First-principles data

Within DFT (r2SCAN), Cu1 Eu1 Pr1 S3 [Pnma, orthorhombic] is found to have a mean Bader basin volume (Pr) of 19.5 Å³, a mean Bader basin volume (Eu) of 19.3 Å³, a mean Bader basin volume (Cu) of 13.1 Å³ and a mean Bader basin volume (S) of 25.7 Å³. Within DFT (r2SCAN), C3 Ge3 Sc2 Ti4 [C2/c, monoclinic] is found to have a mean Bader basin volume (Sc) of 10.2 Å³, a mean Bader basin volume (Ti) of 9.4 Å³, a mean Bader basin volume (Ge) of 23.3 Å³ and a mean Bader basin volume (C) of 14.3 Å³. SrAu2Al2 [P4/nmm] was studied in DFT (r2SCAN), where its mean Bader basin volume (Sr) equals 18.6 Å³, its mean Bader basin volume (Au) equals 33.6 Å³ and its mean Bader basin volume (Al) equals 10.2 Å³. Within DFT (r2SCAN), Ge1 Hf1 Nb1 [I4/mmm, tetragonal] is found to have a mean Bader basin volume (Hf) of 15.7 Å³, a mean Bader basin volume (Nb) of 16.3 Å³ and a mean Bader basin volume (Ge) of 22.7 Å³. Ni1 Si1 Zr4 [I422, tetragonal] was studied in DFT (r2SCAN), where its mean Bader basin volume (Zr) equals 18.3 Å³, its mean Bader basin volume (Ni) equals 18.5 Å³ and its mean Bader basin volume (Si) equals 21.8 Å³. Fe1 Pt5 Rh6 [Immm, orthorhombic] was studied in DFT (r2SCAN), where its mean Bader basin volume (Fe) equals 9.6 Å³, its mean Bader basin volume (Rh) equals 13.8 Å³ and its mean Bader basin volume (Pt) equals 15.8 Å³. In1 Pd2 Y1 [Fm-3m, cubic] was studied in DFT (r2SCAN), where its mean Bader basin volume (Y) equals 14.1 Å³, its mean Bader basin volume (Pd) equals 21.7 Å³ and its mean Bader basin volume (In) equals 19.4 Å³. Within DFT (r2SCAN), SrPdGa2Ge [Cmcm] is found to have a mean Bader basin volume (Sr) of 18.5 Å³, a mean Bader basin volume (Pd) of 23.0 Å³, a mean Bader basin volume (Ga) of 17.8 Å³ and a mean Bader basin volume (Ge) of 23.8 Å³. Within DFT (r2SCAN), Li5 N4 Re1 [Pmmn, orthorhombic] is found to have a mean Bader basin volume (Li) of 3.2 Å³, a mean Bader basin volume (Re) of 13.1 Å³ and a mean Bader basin volume (N) of 19.6 Å³. Ni3Sb(PO4)4 [Pm] was studied in r2SCAN+U, where its mean Bader basin volume (Ni) equals 8.8 Å³, its mean Bader basin volume (Sb) equals 9.1 Å³, its mean Bader basin volume (P) equals 2.8 Å³ and its mean Bader basin volume (O) equals 13.7 Å³. Bi5 O12 Sb2 [C2/m, monoclinic] was studied in DFT (r2SCAN), where its mean Bader basin volume (Bi) equals 19.5 Å³, its mean Bader basin volume (Sb) equals 10.0 Å³ and its mean Bader basin volume (O) equals 14.9 Å³. Cr1 S3 Sn1 [P2₁/m, monoclinic] was studied in r2SCAN+rVV10, where its mean Bader basin volume (Cr) equals 10.0 Å³, its mean Bader basin volume (Sn) equals 17.4 Å³ and its mean Bader basin volume (S) equals 24.8 Å³.